First-principles data

Compound, Space group, System, Functional, Volume in LDA [Å³ per atom], Formation energy in LDA [eV per atom]
tetragonal CaSe·2H₂O, P4mm, compare: mixture, LDA, 10.41, -1.456